DFT results

| Compound | System | Theory | Remark | Result |
|---|---|---|---|---|
| clean Si0.75Ge0.25(001)-2×1 | band of the antisymmetric deformation of SiH3 bonded to Si (2 modes per cell) at the reacting site after the step SiH4(g) → SiH3* + H* (at the two atoms of one dimer (bare Si and bare Si)), 2.4 nm² surface cell | PBEsol | the product may have lower forms | harmonic wavenumber (intensity-weighted mean) 885 cm-1 |
| hydroxylated monoclinic HfO2(-111), with 2.3 terminal OH and 2.3 bridging OH per nm² | band of the bend of OH bonded to Hf (one mode per cell) at the reacting site after the step (O)2HfCl2* + H2O → (O)2HfCl(OH)* + HCl (earlier: HfCl4 binds at O-H and loses Cl as HCl, then the grafted group loses Cl as HCl to another O-H), 1.3 nm² cell | rev-vdW-DF2 | such values missed their lab check in r2SCAN+rVV10; the product may have lower forms | harmonic wavenumber 680 cm-1 |
| alpha-quartz silica | O interstitial adjacent to C substituting for Si, charge 0, C1 symmetry, local vibrational mode: the 2nd highest of 5, in a phonon gap | HSE06 at r2SCAN's lattice | its lab check passed, but had no case like this | harmonic wavenumber 1061 cm-1 |
| gaseous SnFI⁻ | doublet, anion of: fluoroiodotin | ωB97X-D3(BJ) | - | harmonic wavenumber (mode 1 of 3 in ascending order) 106 cm-1; harmonic wavenumber (mode 2 of 3 in ascending order) 168 cm-1; harmonic wavenumber (mode 3 of 3 in ascending order) 487 cm-1 |